DFT results

We ran harmonic transition-state theory on rev-vdW-DF2 on the reaction AlH2(CH3)* → AlH2* + CH3* on Al-terminated D023-ZrAl3(110) (remark: this method missed its lab check on barriers) and found that its log10(k_f/s⁻¹) at 200 °C is 7.2, its log10(k_f/s⁻¹) at 300 °C is 8.2, its log10(k_f/s⁻¹) at 400 °C is 8.8, its log10(k_rev/s⁻¹) at 300 °C, per site at unit coverages is 12.0 and its log₁₀ of the surface reaction probability per collision from the gas phase at 300 °C is 0.0.

When the reaction Hf(NH2)Cp2Cl2* → Hf(HCl)Cp2(NH)Cl* on Hf/N-terminated HfN(100) is calculated with harmonic transition-state theory on rev-vdW-DF2 (remark: this method missed its lab check on barriers; an adsorbate's ring lies on the surface, and has nearly left its metal; the path's real top is probably higher; only an estimate, as no saddle converged), the log10(k_f/s⁻¹) at 200 °C is -13.1, the log10(k_f/s⁻¹) at 300 °C is -8.5, the log10(k_f/s⁻¹) at 400 °C is -5.3 and the base-10 logarithm of the reverse reaction rate constant in s⁻¹ at 300 °C is 2.1.

We ran harmonic transition-state theory on r²SCAN+rVV10//rev-vdW-DF2 on the reaction MoH2Cp2* + H* → MoHCp2* + H2* on Si-terminated tetragonal MoSi2(112) precovered with 7.3 H per nm² (1.65 nm² cell) (remark: the same calculation in rev-vdW-DF2 missed its lab check on clean surfaces' barriers; the surface itself rearranges; may be too fast, as any rise to the separated fragments isn't counted) and found that its log10 of the forward reaction rate per site in s⁻¹ at unit coverages and 200 °C is -0.1, its log10 of the forward reaction rate per site in s⁻¹ at unit coverages and 300 °C is 2.2 and its log10 of the forward reaction rate per site in s⁻¹ at unit coverages and 400 °C is 3.7.

We ran harmonic transition-state theory on RPBE//rev-vdW-DF2 on H loss from SiH₂Cl₂* to give SiHCl₂* and H* on the Si-terminated (110) facet of Mo₃Si already carrying 8.9 Si adatoms per nm² (1.35 nm² cell) (remark: the reactant is unbound in this method, so this means little) and found that its log10(k_f/s⁻¹) at 200 °C is 5.1, its log10(k_f/s⁻¹) at 300 °C is 6.2 and its log10(k_f/s⁻¹) at 400 °C is 7.0.

We ran harmonic transition-state theory on r²SCAN+rVV10//rev-vdW-DF2 on the reaction RhCp(CO)2* → RhCp(CO)* + CO* on Rh(111) precovered with 7.6 CO per nm² (1.57 nm² cell) (remark: the same calculation in rev-vdW-DF2 missed its lab check on clean surfaces' barriers; the slab's lower magnetic state isn't used; may be too fast, as any rise to the separated fragments isn't counted) and found that its log10(k_f/s⁻¹) at 200 °C is 12.5, its log10(k_f/s⁻¹) at 300 °C is 12.5, its log10(k_f/s⁻¹) at 400 °C is 12.6 and its common logarithm of the reaction probability per surface collision from the gas phase at 300 °C, layer blocking not included is 0.0.

We ran harmonic transition-state theory on RPBE//rev-vdW-DF2 on the reaction Ir(Me-amd)(CO)2* → Ir(Me-amd)(CO)* + CO* on Ir(111) precovered with 6.2 CH3 per nm² (1.61 nm² cell, Me-amd: N,N'-dimethylacetamidinate) (remark: may be too fast, as any rise to the separated fragments isn't counted; the reactant is unbound in this method, so this means little) and found that its log10(k_f/s⁻¹) at 200 °C is 10.9, its log10(k_f/s⁻¹) at 300 °C is 11.4 and its log10(k_f/s⁻¹) at 400 °C is 11.7.

When scission of surface-bound Ru(CH₂CHCHCH₂)(CO)₃ into surface-bound Ru(CO)₃ and CH₂CHCHCH₂ on Ru(0001) is calculated with harmonic transition-state theory on RPBE//rev-vdW-DF2 (remark: a ligand is bound by another atom than usual), the log10(k_f/s⁻¹) at 200 °C is 10.1, the log10(k_f/s⁻¹) at 300 °C is 10.6, the log10(k_f/s⁻¹) at 400 °C is 11.0 and the log10(k_rev/s⁻¹) at 300 °C, per site at unit coverages is 8.5.

When the reaction SiH2Cl2* → SiHCl2* + H* on Si-terminated C54-TiSi2(111) precovered with 3.9 (Cp) per nm² (1.82 nm² cell) is calculated with harmonic transition-state theory on rev-vdW-DF2 (remark: this method missed its lab check on clean surfaces' barriers; the layer has a lower arrangement that the search missed; the barrier may be too high, as the path starts above the reactants' lowest state; the surface itself rearranges; the layer rearranges into a higher form than its reference, and a lower one may exist; the saddle is mainly another motion than the bond's breaking), the log10(k_f/s⁻¹) at 200 °C is 0.8, the log10(k_f/s⁻¹) at 300 °C is 2.6, the log10(k_f/s⁻¹) at 400 °C is 3.8 and the common logarithm of the reaction probability per surface collision from the gas phase at 300 °C, layer blocking not included is -10.5.

When the reaction Cu(hfac)(cod)* → Cu(cyclo[CH2CH2CHCHCH2CHCHCH])(hfac)* + H* on Al/Cu-terminated θ-CuAl2(101) (cod: 1,5-cyclooctadiene, hfac: hexafluoroacetylacetonate) is calculated with harmonic transition-state theory on optB88-vdW//rev-vdW-DF2 (remark: the same calculation in rev-vdW-DF2 missed its lab check on barriers; it probably has a faster way to split; further bonds break past the saddle), the log10(k_f/s⁻¹) at 200 °C is 1.6, the log10(k_f/s⁻¹) at 300 °C is 3.6, the log10(k_f/s⁻¹) at 400 °C is 5.0 and the log₁₀ of the surface reaction probability per collision from the gas phase at 300 °C is 0.0.

We ran harmonic transition-state theory on optB88-vdW//rev-vdW-DF2 on the dissociation of adsorbed Co(CH₂CHCH₂)(CO)₃ into adsorbed Co(CH₂CHCH)(CO)₃ and H on the Co-covered, Si-terminated CoSi₂(111) surface (6.1 Co nm⁻²) (1.49 nm² cell) (remark: the same calculation in rev-vdW-DF2 missed its lab check on clean surfaces' barriers; a bond is so stretched that an adsorbate may be little more than its pieces; may be too fast, as any rise to the separated fragments isn't counted; further bonds break past the saddle) and found that its log10(k_f/s⁻¹) at 200 °C is 0.4, its log10(k_f/s⁻¹) at 300 °C is 2.6 and its log10(k_f/s⁻¹) at 400 °C is 4.2.

When the reaction HF* → F* + H* on Al-terminated RuAl(100) precovered with 14.9 F per nm² (1.07 nm² cell) is calculated with harmonic transition-state theory on RPBE//rev-vdW-DF2 (remark: the surface itself rearranges; the layer rearranges into a higher form than its reference, and a lower one may exist), the log10(k_f/s⁻¹) at 200 °C is -1.0, the log10(k_f/s⁻¹) at 300 °C is 1.2, the log10(k_f/s⁻¹) at 400 °C is 2.7, the log10(k_rev/s⁻¹) at 300 °C, per site at unit coverages is -0.3 and the common logarithm of the reaction probability per surface collision from the gas phase at 300 °C, layer blocking not included is -12.0.

When the reaction ScCp3* → ScCp2* + (Cp)* on Al/Sc-terminated Al3Sc(111) precovered with 6.9 H per nm² (2.03 nm² cell) is calculated with harmonic transition-state theory on rev-vdW-DF2 (remark: this method missed its lab check on clean surfaces' barriers; the surface itself rearranges; the search may have missed a lower arrangement of the layer; only an estimate, as no saddle converged; may be too fast, as any rise to the separated fragments isn't counted), the log10(k_f/s⁻¹) at 200 °C is 10.4, the log10(k_f/s⁻¹) at 300 °C is 10.7 and the log10(k_f/s⁻¹) at 400 °C is 11.0.

When the reaction TaBr* → Ta* + Br* on Al-terminated Al₃Ta(110) precovered with 2.9 I per nm² (1.4 nm² cell) is calculated with harmonic transition-state theory on r²SCAN+rVV10//rev-vdW-DF2 (remark: the same calculation in rev-vdW-DF2 missed its lab check on clean surfaces' barriers; an adsorbed state may be short-lived), the log10(k_f/s⁻¹) at 200 °C is 8.4, the log10(k_f/s⁻¹) at 300 °C is 9.2, the log10(k_f/s⁻¹) at 400 °C is 9.7 and the log10(k_rev/s⁻¹) at 300 °C, per site at unit coverages is 10.3.

When the reaction Si2H6* → 2 SiH3* on Si-terminated tetragonal WSi2(112) precovered with 4.8 CH3 per nm² (1.24 nm² cell) is calculated with harmonic transition-state theory on rev-vdW-DF2 (remark: this method missed its lab check on clean surfaces' barriers; the barrier may be too high, as the path starts above the reactants' lowest state; the layer rearranges into a higher form than its reference, and a lower one may exist), the log10(k_f/s⁻¹) at 200 °C is -7.0, the log10(k_f/s⁻¹) at 300 °C is -3.8, the log10(k_f/s⁻¹) at 400 °C is -1.5, the log10(k_rev/s⁻¹) at 300 °C, per site at unit coverages is -1.3 and the common logarithm of the reaction probability per surface collision from the gas phase at 300 °C, layer blocking not included is -17.2.

We ran harmonic transition-state theory on rev-vdW-DF2 on the reaction MoCp2* + H* → Mo(Cp)* + CpH* on Mo(321) (remark: this method missed its lab check on barriers; an adsorbate's ring lies on the surface, and has nearly left its metal; the saddle is only one stage's, and another may be higher; the barrier may be far too high, as the path may not begin at the reactant's lowest pose; DFT didn't follow the whole path; the saddle is mainly another motion than the bond's breaking) and found that its log10 of the forward reaction rate per site in s⁻¹ at unit coverages and 200 °C is -2.4, its log10 of the forward reaction rate per site in s⁻¹ at unit coverages and 300 °C is 0.2 and its log10 of the forward reaction rate per site in s⁻¹ at unit coverages and 400 °C is 2.1.

When the reaction Si2Cl6* → 2 SiCl3* on Si-terminated PtSi(011) (axes b < a < c) precovered with 3.8 CH3 per nm² (1.58 nm² cell) is calculated with harmonic transition-state theory on rev-vdW-DF2 (remark: this method missed its lab check on clean surfaces' barriers; the path may rise further; only an estimate, as no saddle converged; may be too fast, as any rise to the separated fragments isn't counted; further bonds break past the saddle), the log10(k_f/s⁻¹) at 200 °C is 6.6, the log10(k_f/s⁻¹) at 300 °C is 7.5, the log10(k_f/s⁻¹) at 400 °C is 8.1 and the common logarithm of the reaction probability per surface collision from the gas phase at 300 °C, layer blocking not included is -4.7.

We ran harmonic transition-state theory on rev-vdW-DF2 on the dissociation of adsorbed Si₃H₈ into adsorbed SiH₃SiHSiH₃ and H on CO-precovered Ni/Si-terminated NiSi(111) (8.6 CO/nm²) (1.16 nm² cell) (remark: this method missed its lab check on clean surfaces' barriers; the surface itself rearranges; the barrier may be too high, as the path starts above the reactants' lowest state; the layer rearranges into a higher form than its reference, and a lower one may exist) and found that its log10(k_f/s⁻¹) at 200 °C is -7.2, its log10(k_f/s⁻¹) at 300 °C is -4.1 and its log10(k_f/s⁻¹) at 400 °C is -1.9.

We ran harmonic transition-state theory on RPBE//rev-vdW-DF2 on the reaction Ni(CH3C(O)CHC(CH2)O)(acac)* → Ni(acac)* + CH3C(O)CHC(CH2)O* on Si-terminated NiSi2(111) (acac: acetylacetonate) (remark: the barrier may be far too high, as the path may not begin at the reactant's lowest pose) and found that its log10(k_f/s⁻¹) at 200 °C is 13.0, its log10(k_f/s⁻¹) at 300 °C is 13.1, its log10(k_f/s⁻¹) at 400 °C is 13.1 and its log10(k_rev/s⁻¹) at 300 °C, per site at unit coverages is 5.2.

When the reaction Rh(CH2CHCH2)(CO)2* → Rh(CH2CHCH2)(CO)* + CO* on Si-terminated MnP-type RhSi(011) (axes b < a < c) precovered with 12.6 H per nm² (1.58 nm² cell) is calculated with harmonic transition-state theory on rev-vdW-DF2 (remark: this method missed its lab check on clean surfaces' barriers; the layer rearranges into a higher form than its reference, and a lower one may exist; the surface itself rearranges; no saddle was found on the path; may be too fast, as any rise to the separated fragments isn't counted), the log10(k_f/s⁻¹) at 200 °C is 1.5, the log10(k_f/s⁻¹) at 300 °C is 3.7 and the log10(k_f/s⁻¹) at 400 °C is 5.2.

When the reaction Co(iPr-dad)2* → Co(CH3CH(CH3)NCHCNCH(CH3)CH3)(iPr-dad)* + H* on Co/Si-terminated CoSi(100) precovered with 1.9 N(CH3)2 per nm² (1.56 nm² cell, iPr-dad: 1,4-diisopropyl-1,4-diazabutadiene) is calculated with harmonic transition-state theory on RPBE//rev-vdW-DF2 (remark: may be too fast, as any rise to the separated fragments isn't counted; the reactant is unbound in this method, so this means little), the log10(k_f/s⁻¹) at 200 °C is 13.0, the log10(k_f/s⁻¹) at 300 °C is 13.1 and the log10(k_f/s⁻¹) at 400 °C is 13.1.

When the elementary step SiF₃CH₃* + * → SiF₂CH₃* + F* on Pt(111) is calculated with harmonic transition-state theory on RPBE//rev-vdW-DF2 (remark: the reactant is unbound in this method, so this means little), the log10(k_f/s⁻¹) at 200 °C is -5.3, the log10(k_f/s⁻¹) at 300 °C is -2.3 and the log10(k_f/s⁻¹) at 400 °C is -0.2.

We ran harmonic transition-state theory on r²SCAN+rVV10//rev-vdW-DF2 on the reaction Ti(N(CH3)2)Cl* → TiCl* + N(CH3)2* on Si/Ti-terminated Ti5Si3(0001) (remark: the same calculation in rev-vdW-DF2 missed its lab check on barriers; run without spin, with rev-vdW-DF2's change with spin added; the program warned about an electronic state) and found that its log10(k_f/s⁻¹) at 200 °C is 6.2, its log10(k_f/s⁻¹) at 300 °C is 7.3, its log10(k_f/s⁻¹) at 400 °C is 8.1 and its log10(k_rev/s⁻¹) at 300 °C, per site at unit coverages is 7.5.

We ran harmonic transition-state theory on RPBE//rev-vdW-DF2 on dissociation of adsorbed C₂H₅ into C₂H₄* and H* on Al-terminated Ni₂Al₃(101̄1) and found that its log10(k_f/s⁻¹) at 200 °C is 0.4, its log10(k_f/s⁻¹) at 300 °C is 2.6, its log10(k_f/s⁻¹) at 400 °C is 4.2 and its log10(k_rev/s⁻¹) at 300 °C, per site at unit coverages is 0.9.

When the reaction CO* → C* + O* on Al-terminated γ-TiAl(110) precovered with 17.5 Al per nm² (1.37 nm² cell) is calculated with harmonic transition-state theory on optB88-vdW//rev-vdW-DF2 (remark: the same calculation in rev-vdW-DF2 missed its lab check on clean surfaces' barriers), the log10(k_f/s⁻¹) at 200 °C is 12.4, the log10(k_f/s⁻¹) at 300 °C is 12.5, the log10(k_f/s⁻¹) at 400 °C is 12.6, the log10(k_rev/s⁻¹) at 300 °C, per site at unit coverages is -3.7 and the log₁₀ of the surface reaction probability per collision from the gas phase at 300 °C is 0.0.